Computed values

At the harmonic transition-state theory on rev-vdW-DF2 level, the dissociation step cyclo[CH2CHCHCHCHCH]_ads → C6H6_ads + H_ads on the Mo(110) slab (remark: this method missed its lab check on barriers) shows a decadic logarithm of the forward rate coefficient in s⁻¹ at 200 °C of 12.9, a decadic logarithm of the forward rate coefficient in s⁻¹ at 300 °C of 13.0, a decadic logarithm of the forward rate coefficient in s⁻¹ at 400 °C of 13.0 and a log10 k_b (s⁻¹ per site, unit coverages) at 300 °C of 4.5.

According to harmonic transition-state theory on r2SCAN+rVV10//rev-vdW-DF2, the reaction Ru(PhEt)(chd)* → Ru(PhEt)* + chd* on Ru(0001) precovered with 1.3 PhEt per nm² (1.59 nm² cell, PhEt: ethylbenzene, chd: 1,3-cyclohexadiene) (remark: the same calculation in rev-vdW-DF2 missed its lab check on clean surfaces' barriers; the path may rise further; only an estimate, as no saddle converged; may be too fast, as any rise to the separated fragments isn't counted) has a decadic logarithm of the forward rate coefficient in s⁻¹ at 200 °C of 3.2, a decadic logarithm of the forward rate coefficient in s⁻¹ at 300 °C of 4.8 and a decadic logarithm of the forward rate coefficient in s⁻¹ at 400 °C of 5.9.

At the harmonic transition-state theory on optB88-vdW//rev-vdW-DF2 level, the reaction Rh(acac)2* + O* → Rh(acac)* + CH3C(O)2CHC(CH3)O* on Rh(111) (acac: acetylacetonate) (remark: the same calculation in rev-vdW-DF2 missed its lab check on barriers; close to its periodic image, so may depend on the cell's size; DFT didn't follow the whole path) shows a log10 of the forward rate coefficient in s⁻¹ per surface site at 200 °C, for unit coverages of the reactants of -8.4, a log10 of the forward rate coefficient in s⁻¹ per surface site at 300 °C, for unit coverages of the reactants of -4.3, a log10 of the forward rate coefficient in s⁻¹ per surface site at 400 °C, for unit coverages of the reactants of -1.5 and a log10 k_b (s⁻¹ per site, unit coverages) at 300 °C of 8.0.

According to harmonic transition-state theory on RPBE//rev-vdW-DF2, the reaction CH2C* → CH2* + C* on Ir(211) has a decadic logarithm of the forward rate coefficient in s⁻¹ at 200 °C of -4.9, a decadic logarithm of the forward rate coefficient in s⁻¹ at 300 °C of -1.7, a decadic logarithm of the forward rate coefficient in s⁻¹ at 400 °C of 0.5 and a log10 k_b (s⁻¹ per site, unit coverages) at 300 °C of -2.2.